PtRh2Ni (P4mm, No. 99) by DFT-r2SCAN → nearest-neighbour Ni–Rh distance 2.57 angstrom, nearest-neighbour Ni–Pt distance 2.62 angstrom, Rh–Rh nearest-neighbor distance 2.67 angstrom
C15H11BrF3NO2S (P21) by r²SCAN+rVV10 → nearest-neighbour C–H distance 1.08 angstrom, nearest-neighbour C–F distance 1.33 angstrom, nearest-neighbour C–O distance 1.35 angstrom, C–C nearest-neighbor distance 1.37 angstrom, nearest-neighbour O–N distance 1.44 angstrom, nearest-neighbour C–S distance 1.72 angstrom
C14H19BF2O3 (P-1, No. 2) by r²SCAN+rVV10 → nearest-neighbour C–H distance 1.09 angstrom, nearest-neighbour C–O distance 1.29 angstrom, nearest-neighbour B–F distance 1.37 angstrom, C–C nearest-neighbor distance 1.38 angstrom
Co4Mn3Sb (I4/mmm, No. 139) by DFT-r2SCAN → nearest-neighbour Mn–Co distance 2.49 angstrom, nearest-neighbour Co–Sb distance 2.56 angstrom
RhAgS2 (P3m1, No. 156) by DFT-r2SCAN → nearest-neighbour Rh–S distance 2.34 angstrom, nearest-neighbour Ag–S distance 2.43 angstrom
Cs5S2I (I4/mcm) by r²SCAN+rVV10 → nearest-neighbour Cs–S distance 3.31 angstrom, nearest-neighbour Cs–I distance 3.82 angstrom
RbCuHfTe2Se (Cmcm) by r²SCAN+rVV10 → nearest-neighbour Cu–Se distance 2.45 angstrom, nearest-neighbour Cu–Te distance 2.57 angstrom, nearest-neighbour Hf–Se distance 2.74 angstrom, nearest-neighbour Rb–Se distance 3.49 angstrom
TaCuO3 (Pnma, No. 62) by DFT-r2SCAN → nearest-neighbour Cu–O distance 1.96 angstrom, nearest-neighbour Ta–O distance 1.99 angstrom
Cu3AgS3 (R-3, No. 148) by DFT-r2SCAN → nearest-neighbour Cu–S distance 2.29 angstrom, nearest-neighbour Ag–S distance 2.75 angstrom
Bi2Ni2Sr (P21/m, No. 11) by DFT-r2SCAN → nearest-neighbour Ni–Bi distance 2.61 angstrom, nearest-neighbour Sr–Ni distance 3.14 angstrom
Zn6Hf2Mg (P6/mmm, No. 191) by DFT-r2SCAN → Zn–Zn nearest-neighbor distance 2.47 angstrom, nearest-neighbour Hf–Zn distance 2.92 angstrom, nearest-neighbour Mg–Zn distance 2.93 angstrom
Ti6InAl5 (Immm) by DFT-r2SCAN → Al–Al nearest-neighbor distance 2.79 angstrom, nearest-neighbour Ti–Al distance 2.79 angstrom, nearest-neighbour In–Al distance 2.85 angstrom
NpTe2I2 (C2/m, No. 12) by r²SCAN+rVV10 → Te–Te nearest-neighbor distance 2.68 angstrom, nearest-neighbour Np–I distance 3.09 angstrom
PdCo3Sb12 (R-3, No. 148) by DFT-r2SCAN → nearest-neighbour Co–Sb distance 2.51 angstrom, nearest-neighbour Pd–Sb distance 2.66 angstrom
In2Pt2La (I4/mmm, No. 139) by DFT-r2SCAN → Pt–Pt nearest-neighbor distance 2.64 angstrom, nearest-neighbour Pt–In distance 2.76 angstrom, nearest-neighbour La–Pt distance 3.33 angstrom
IrAsS (Pmn21, No. 31) by DFT-r2SCAN → nearest-neighbour As–S distance 2.34 angstrom, nearest-neighbour Ir–S distance 2.39 angstrom
Fr2CaI2Cl2 (I4/mmm) by r²SCAN+rVV10 → nearest-neighbour Ca–Cl distance 2.74 angstrom, nearest-neighbour Ca–I distance 3.12 angstrom, nearest-neighbour Fr–Cl distance 3.73 angstrom
MnCu4Au (F-43m) by DFT-r2SCAN → Cu–Cu nearest-neighbor distance 2.41 angstrom, nearest-neighbour Cu–Au distance 2.83 angstrom, nearest-neighbour Mn–Cu distance 2.83 angstrom
Fr6Br3Cl2 (C2/m, No. 12) by r²SCAN+rVV10 → nearest-neighbour Fr–Cl distance 3.56 angstrom, nearest-neighbour Fr–Br distance 3.65 angstrom
RhNiO4 (Cmmm, No. 65) by r²SCAN+U → nearest-neighbour Rh–O distance 1.88 angstrom, nearest-neighbour Ni–O distance 1.91 angstrom
C5H6Cl2HgI2N2 (P-1, No. 2) by r²SCAN+rVV10 → nearest-neighbour C–H distance 1.09 angstrom, nearest-neighbour C–N distance 1.35 angstrom, C–C nearest-neighbor distance 1.36 angstrom, nearest-neighbour C–Cl distance 1.68 angstrom, nearest-neighbour Hg–C distance 2.14 angstrom, nearest-neighbour Hg–I distance 2.73 angstrom
ScNi2GeO6 (P1, No. 1) by r²SCAN+U → nearest-neighbour Ge–O distance 1.83 angstrom, nearest-neighbour Ni–O distance 1.90 angstrom, nearest-neighbour Sc–O distance 2.01 angstrom
Cs2WS4 (cesium tetrathiotungstate) (Pnma, No. 62) by r²SCAN+rVV10 → nearest-neighbour W–S distance 2.19 angstrom, nearest-neighbour Cs–S distance 3.44 angstrom
Pd2AgSn2 (P-3m1) by DFT-r2SCAN → nearest-neighbour Pd–Sn distance 2.70 angstrom, nearest-neighbour Pd–Ag distance 2.81 angstrom
Pd3ZrGe2 (Pmc21, No. 26) by DFT-r2SCAN → nearest-neighbour Pd–Ge distance 2.40 angstrom, nearest-neighbour Zr–Ge distance 2.81 angstrom
MnPO4 (manganic phosphate) (P-1, No. 2) by r²SCAN+U → nearest-neighbour P–O distance 1.50 angstrom, nearest-neighbour Mn–O distance 1.86 angstrom
AuAg3O2 (R-3m, No. 166) by DFT-r2SCAN → nearest-neighbour Au–O distance 2.00 angstrom, nearest-neighbour Ag–O distance 2.09 angstrom
PuTl2NaI6 (R3, No. 146) by r²SCAN+rVV10 → nearest-neighbour Pu–I distance 3.08 angstrom, nearest-neighbour Na–I distance 3.12 angstrom, nearest-neighbour Tl–I distance 3.47 angstrom
Sn4AuNi3La2 (P-4m2, No. 115) by DFT-r2SCAN → nearest-neighbour Ni–Sn distance 2.51 angstrom, nearest-neighbour Au–Sn distance 2.69 angstrom, nearest-neighbour La–Sn distance 3.38 angstrom
ReTe2Cl4 (I-4, No. 82) by r²SCAN+rVV10 → nearest-neighbour Te–Cl distance 2.36 angstrom, nearest-neighbour Re–Cl distance 2.50 angstrom, nearest-neighbour Re–Te distance 2.60 angstrom
In2AuLiTe4 (I-42m, No. 121) by r²SCAN+rVV10 → nearest-neighbour Li–Te distance 2.70 angstrom, nearest-neighbour Au–Te distance 2.73 angstrom, nearest-neighbour In–Te distance 2.81 angstrom
Ga3AuLa2 (Fmmm, No. 69) by DFT-r2SCAN → Ga–Ga nearest-neighbor distance 2.48 angstrom, nearest-neighbour Au–Ga distance 2.60 angstrom, nearest-neighbour La–Au distance 3.27 angstrom